First-principles data

hafnium(IV) nitride (Hf3N4) (No. 166), (11-20) facet, 5.1 Å thick film | PET-OMat-S (machine-learned potential) | surface energy: 2.2 J/m2
(110) MoRhPt surface (No. 107), 9.7 Å thick film | r²SCAN+SOC | surface energy: 2.7 J/m2
(110) BaPdSn surface (No. 198), 10.0 Å thick film | SevenNet-l3i5 (machine-learned potential) | surface energy: 0.4 J/m2
(100) SrAuZn3 surface (No. 107), 6.4 Å thick film | DFT-r2SCAN | surface energy: 0.9 J/m2
(100) La2NiAl4Ge2 surface (No. 139), 8.5 Å thick film | DFT-r2SCAN | surface energy: 1.1 J/m2
(010) Y2PdAuAl4 surface (No. 38), 8.7 Å thick film | DFT-r2SCAN | surface energy: 1.5 J/m2
(110) MgPt2Al surface (No. 123), 4.1 Å thick film | r²SCAN+SOC (remark: doubtful: it includes the strain energy of another functional's geometry) | surface energy: 1.7 J/m2
(10-11) Li2SrAg2P2 surface (No. 166), 3.7 Å thick film | DFT-PBEsol | surface energy: 1.2 J/m2
(100) In3Ga2Sn2 surface (No. 12), 5.1 Å thick film | r²SCAN+SOC | surface energy: 0.4 J/m2
Zr2S3 (C2/m), (010) surface, 10.7 Å film | DFT-PBEsol | surface energy: 0.8 J/m2
(10-10) Sc4PdCu2Ga surface (No. 166), 6.6 Å thick film | GAM (remark: doubtful: it includes the strain energy of another functional's geometry) | surface energy: 1.7 J/m2
(010) Cs2AgNbS4 surface (No. 70), 7.0 Å thick film | DFT-PBEsol | surface energy: 0.2 J/m2
(100) Au2Zn2In surface (No. 127), 3.9 Å thick film | DFT-HSE06 (remark: doubtful: it includes the strain energy of another functional's geometry) | surface energy: 0.8 J/m2
(100) Hf2Zr3C5 surface (No. 12), 14.2 Å thick film | DFT-r2SCAN | surface energy: 3.9 J/m2
(10-11) ZnIr2Sn2 surface (No. 164), 12.4 Å thick film | DFT-HSE06 (remark: doubtful: it includes the strain energy of another functional's geometry) | surface energy: 1.2 J/m2
(10-11) BaAl2Ti2O8 surface (No. 147), 4.1 Å thick film | HSEsol+SOC (remark: doubtful: it includes the strain energy of another functional's geometry) | surface energy: 0.8 J/m2
(110) Lu2ZrO5 surface (No. 63), 7.6 Å thick film | DFT-PBEsol | surface energy: 0.9 J/m2
(101) Pt2AgZn2 surface (No. 127), 10.5 Å thick film | rev-vdW-DF2 (remark: doubtful: it includes the strain energy of another functional's geometry) | surface energy: 1.7 J/m2
(100) Pb4CdS5 surface (No. 71), 4.1 Å thick film | DFT-r2SCAN (remark: doubtful: the cells may differ in a second way, such as a distortion that only some of them made, so their differences needn't come from the stated change) | surface energy: 0.2 J/m2
Mn2FeGa (Fm-3m), (110) surface, 4.1 Å film | SOGGA (remark: doubtful: it includes the strain energy of another functional's geometry) | surface energy: 2.4 J/m2
(101) Hf5AlPb2 surface (No. 140), 7.4 Å thick film | HSE03 (remark: doubtful: it includes the strain energy of another functional's geometry) | surface energy: 1.6 J/m2
(111) CuSn2 surface (No. 225), 11.1 Å thick film | DFT-r2SCAN | surface energy: 0.5 J/m2
(110) ZrAg5 surface (No. 123), 6.2 Å thick film | HISS (remark: doubtful: it includes the strain energy of another functional's geometry) | surface energy: 1.1 J/m2
Ti3MoPt (Cmcm), (110) surface, 8.5 Å film | r²SCAN+rVV10+SOC (remark: doubtful: it includes the strain energy of another functional's geometry) | surface energy: 2.7 J/m2